Simulation summary

r2SCAN predicts that HfGaSn (Cmcm) has a unscreened plasma energy of free electrons of 4.96 eV, a least unscreened plasma energy over polarisations of 4.27 eV, a lowest plasmon of 14.70 eV, a sunlight absorbed by an opaque piece of 43 %, a daylight through a 10 nm film of 16 % and a width of hyperbolic range of 0.00 eV.
r2SCAN predicts that YbHfP₂ (R-3m) has a unscreened plasma energy of free electrons of 2.24 eV, a lowest plasmon of 18.17 eV, a sunlight absorbed by an opaque piece of 56 %, a daylight through a 10 nm film of 37 %, a width of hyperbolic range of 0.00 eV and a mean interband ε2 from 800 to 2500 nm of 24.
r2SCAN predicts that Fe5Ga2Al (I4/mmm) has a unscreened plasma energy of free electrons of 5.73 eV, a least unscreened plasma energy over polarisations of 5.03 eV, a lowest plasmon of 18.11 eV, a sunlight absorbed by an opaque piece of 40 %, a daylight through a 10 nm film of 27 % and a width of hyperbolic range of 0.00 eV.
r2SCAN gives MnRhSn (P6₃/mmc) a unscreened plasma energy of free electrons of 5.87 eV, a least unscreened plasma energy over polarisations of 5.75 eV, a lowest plasmon of 17.44 eV, a plasmonic quality −ε1/ε2 at 633 nm of 0.15, a sunlight absorbed by an opaque piece of 44 % and a daylight through a 10 nm film of 33 %.
r2SCAN gives La₃Mn₂N₆ (I4/mmm) a unscreened plasma energy of free electrons of 2.67 eV, a least unscreened plasma energy over polarisations of 0.26 eV, a lowest plasmon of 12.28 eV, a sunlight absorbed by an opaque piece of 64 %, a daylight through a 10 nm film of 47 % and a width of hyperbolic range of 0.58 eV.
r2SCAN gives Ca₂Pt₄Ga₃Sn (P-4m2) a unscreened plasma energy of free electrons of 3.90 eV, a least unscreened plasma energy over polarisations of 2.81 eV, a lowest plasmon of 13.31 eV, a plasmonic quality −ε1/ε2 at 633 nm of 0.71, a sunlight absorbed by an opaque piece of 34 % and a daylight through a 10 nm film of 31 %.
r2SCAN gives Ni₂₀Sn₃B₆ (Fm-3m) a unscreened plasma energy of free electrons of 2.47 eV, a plasmonic quality −ε1/ε2 at 633 nm of 0.20, a sunlight absorbed by an opaque piece of 42 %, a daylight through a 10 nm film of 31 % and a mean interband ε2 from 800 to 2500 nm of 42.
r2SCAN gives TbMn₆Sn₆ (P6/mmm) a unscreened plasma energy of free electrons of 3.75 eV, a least unscreened plasma energy over polarisations of 3.28 eV, a lowest plasmon of 14.68 eV, a plasmonic quality −ε1/ε2 at 633 nm of 0.20, a sunlight absorbed by an opaque piece of 39 % and a daylight through a 10 nm film of 26 %.